Simulation summary

| Formula | Symmetry | Theory | Remark | Heat of formation [eV/atom] | experiment |
|---|---|---|---|---|---|
| monoclinic Ga2Li2SSe3 | C2, #5 | hybrid DFT (HSE06) | - | -1.07 | - |
| tetragonal Ag2Cu3 | P4/nmm, #129 | DFT (PBEsol) | - | 0.04 | - |
| tetragonal Al2GaRu12 | I4/m, #87 | DFT (LDA) | doubtful: it includes the strain energy of another functional's geometry | -0.02 | - |
| Co2Al5 | P63/mmc | DFT (r2SCAN) | - | -0.42 | formation enthalpy = -0.435 eV/atom (ε) |
| Cd3HgTe4 | Amm2 | MACE-MPA-0+D3(BJ) (machine-learned potential) | - | -0.23 | - |
| monoclinic C4Li3N4Na | Pm, #6 | PET-OMat-S+D3(BJ) (machine-learned potential) | - | -0.29 | - |
| cubic Cl6Fr2Te | Fm-3m, #225 | MS2 | - | -1.39 | - |
| orthorhombic Ge2HfSb2Sc | Imma, #74 | DFT (r2SCAN) | - | -0.53 | - |
| tetragonal CsCu2F6Rb | I422, #97 | PET-MAD-S 1.6 (machine-learned potential) | - | -2.32 | - |
| Hf3TiCrN4 | Cm | DFT (r2SCAN) | doubtful | -1.52 | - |
| Ir3Cu4Al3 | P2/m | vdW-DF-C09 | doubtful: it includes the strain energy of another functional's geometry | -0.20 | - |
| CuGa2PSeS | C2221 | hybrid DFT (HSE06) | - | -0.62 | - |